DFT results

We ran DD-PBE0 on interstitial H in amorphous In-Zn oxide (In:Zn = 1:3) (Fermi level at the conduction band minimum, against ½H2) (remark: a learned potential made the glass; not checked against measurements) and found that its σ(E$_f$) at the most stable site across samples, q = +1 is 0.24 eV and its sample-to-sample spread (1σ) in the formation energy at the most stable site for charge -1, taking only the hydride form for charge -1 is 0.08 eV. We ran DD-PBE0 on a-In-Ga-O (In:Ga = 3:1) containing an H_i defect (Fermi level at the conduction band minimum, against ½H2) (remark: a learned potential made the glass; not checked against measurements) and found that its σ(E$_f$) at the most stable site across samples, q = +1 is 0.17 eV and its sample-to-sample spread (1σ) in the formation energy at the most stable site for charge -1, taking only the hydride form for charge -1 is 0.17 eV. When a-Ga-Zn-O (Ga:Zn = 1:5) containing an H_i defect (Fermi level at the conduction band minimum, against ½H2) is calculated with HISS (remark: a learned potential made the glass; not checked against measurements), the σ(E$_f$) at the most stable site across samples, q = +1 is 0.16 eV and the sample-to-sample spread (1σ) in the formation energy at the most stable site for charge -1, taking only the hydride form for charge -1 is 0.34 eV. When a-Ga-Zn-O (Ga:Zn = 2:1) containing an H_i defect (Fermi level at the conduction band minimum, against ½H2) is calculated with r2SCAN (remark: a learned potential made the glass; not checked against measurements), the σ(E$_f$) at the most stable site across samples, q = +1 is 0.16 eV and the sample-to-sample spread (1σ) in the formation energy at the most stable site for charge -1, taking only the hydride form for charge -1 is 0.32 eV. We ran DD-PBE0 on interstitial H in amorphous In-Zn oxide (In:Zn = 1:2) (Fermi level at the conduction band minimum, against ½H2) (remark: a learned potential made the glass; not checked against measurements) and found that its σ(E$_f$) at the most stable site across samples, q = +1 is 0.14 eV and its sample-to-sample spread (1σ) in the formation energy at the most stable site for charge -1, taking only the hydride form for charge -1 is 0.13 eV. When V_O defect in amorphous In-Ga-Zn oxide, In/Ga/Zn = 10/1/1 (Fermi level at the conduction band minimum, against ½O2) is calculated with DD-PBE0 (remark: a learned potential made the glass; not checked against measurements), the σ(E$_f$) at the most stable site across samples, q = +2 is 0.22 eV and the σ(E$_f$) at the most stable site across samples, q = 0 is 0.24 eV. When interstitial H in amorphous InGaZnO4 (cooled at 3 K/ps) (Fermi level at the conduction band minimum, against ½H2) is calculated with HSE06 (remark: a learned potential made the glass; not checked against measurements), the σ(E$_f$) at the most stable site across samples, q = +1 is 0.15 eV and the sample-to-sample spread (1σ) in the formation energy at the most stable site for charge -1, taking only the hydride form for charge -1 is 0.13 eV. When a-In-Zn-O (In:Zn = 2:1) containing an H_i defect (Fermi level at the conduction band minimum, against ½H2) is calculated with HSE06 (remark: a learned potential made the glass; not checked against measurements), the σ(E$_f$) at the most stable site across samples, q = +1 is 0.20 eV and the sample-to-sample spread (1σ) in the formation energy at the most stable site for charge -1, taking only the hydride form for charge -1 is 0.19 eV. When V_O defect in amorphous In-Ga-Zn oxide, In/Ga/Zn = 1/1/2 (Fermi level at the conduction band minimum, against ½O2) is calculated with HSE06 (relaxed in HSE06) (remark: a learned potential made the glass; not checked against measurements), the σ(E$_f$) at the most stable site across samples, q = +2 is 0.25 eV and the σ(E$_f$) at the most stable site across samples, q = 0 is 0.18 eV. When H at an interstitial site in amorphous In-Ga-Zn oxide (In:Ga:Zn = 3:1:2 at. ratio) (Fermi level at the conduction band minimum, against ½H2) is calculated with HISS (remark: a learned potential made the glass; not checked against measurements), the σ(E$_f$) at the most stable site across samples, q = +1 is 0.09 eV and the sample-to-sample spread (1σ) in the formation energy at the most stable site for charge -1, taking only the hydride form for charge -1 is 0.22 eV. When a-In-Ga-O (In:Ga = 1:1) containing an H_i defect (Fermi level at the conduction band minimum, against ½H2) is calculated with HSE06 (relaxed in HSE06) (remark: a learned potential made the glass; not checked against measurements), the σ(E$_f$) at the most stable site across samples, q = +1 is 0.11 eV and the sample-to-sample spread (1σ) in the formation energy at the most stable site for charge -1, taking only the hydride form for charge -1 is 0.17 eV. We ran DD-PBE0 on a-Ga-Zn-O (Ga:Zn = 1:2) containing an H_i defect (Fermi level at the conduction band minimum, against ½H2) (remark: a learned potential made the glass; not checked against measurements) and found that its σ(E$_f$) at the most stable site across samples, q = +1 is 0.23 eV and its sample-to-sample spread (1σ) in the formation energy at the most stable site for charge -1, taking only the hydride form for charge -1 is 0.25 eV. We ran HISS on V_O defect in amorphous In-Ga-Zn oxide, In/Ga/Zn = 1/1/4 (Fermi level at the conduction band minimum, against ½O2) (remark: a learned potential made the glass; not checked against measurements) and found that its σ(E$_f$) at the most stable site across samples, q = +2 is 0.22 eV and its σ(E$_f$) at the most stable site across samples, q = 0 is 0.21 eV. We ran DD-PBE0 on H at an interstitial site in amorphous In-Ga-Zn oxide (In:Ga:Zn = 2:2:1 at. ratio) (Fermi level at the conduction band minimum, against ½H2) (remark: a learned potential made the glass; not checked against measurements) and found that its σ(E$_f$) at the most stable site across samples, q = +1 is 0.18 eV and its sample-to-sample spread (1σ) in the formation energy at the most stable site for charge -1, taking only the hydride form for charge -1 is 0.25 eV. When O-vacancy defect in an a-In-Ga-O film composition of In:Ga = 2:1 (atomic) (Fermi level at the conduction band minimum, against ½O2) is calculated with HISS (remark: a learned potential made the glass; not checked against measurements), the σ(E$_f$) at the most stable site across samples, q = +2 is 0.27 eV and the σ(E$_f$) at the most stable site across samples, q = 0 is 0.26 eV. When interstitial H in amorphous In-Ga-Zn oxide (In:Ga:Zn = 2:1:1) (Fermi level at the conduction band minimum, against ½H2) is calculated with HSE06 (relaxed in HSE06) (remark: a learned potential made the glass; not checked against measurements), the σ(E$_f$) at the most stable site across samples, q = +1 is 0.15 eV and the sample-to-sample spread (1σ) in the formation energy at the most stable site for charge -1, taking only the hydride form for charge -1 is 0.15 eV. We ran HSE06 on an O vacancy in amorphous In-Ga-Zn oxide (In:Ga:Zn = 2:1:3) (Fermi level at the conduction band minimum, against ½O2) (remark: a learned potential made the glass; not checked against measurements) and found that its σ(E$_f$) at the most stable site across samples, q = +2 is 0.38 eV and its σ(E$_f$) at the most stable site across samples, q = 0 is 0.15 eV. When V_O defect in amorphous In-Ga-Zn oxide, In/Ga/Zn = 2/3/1 (Fermi level at the conduction band minimum, against ½O2) is calculated with DD-PBE0 (remark: a learned potential made the glass; not checked against measurements), the σ(E$_f$) at the most stable site across samples, q = +2 is 0.19 eV and the σ(E$_f$) at the most stable site across samples, q = 0 is 0.16 eV.